Calculated properties

According to r2SCAN, Ba$_3$SrH$_6$Br$_2$ (space group Cm, No. 8) has an atomic volume of 21 Å³ per atom.

According to MACE-MPA-0 (machine-learned potential), TaNbMoNi (space group F$\bar{4}$3m, No. 216) (remark: without LO-TO splitting) has a maximum zone-center phonon frequency (no LO-TO splitting) of 191 cm⁻¹.

At the r2SCAN level, LiVTe$_2$ (space group P6$_3$/mmc, No. 194) ((0001)-plane biaxial strain: +2%, cell clamped out of plane) shows a frequency of the lowest Γ-point optical mode (negative values denote imaginary frequencies) of 34.04 cm⁻¹.

At the SevenNet-0 (machine-learned potential) level, V$_2$FePd$_5$ (space group I4/mmm, No. 139) shows an E$_{form}$ of -0.2 eV atom⁻¹.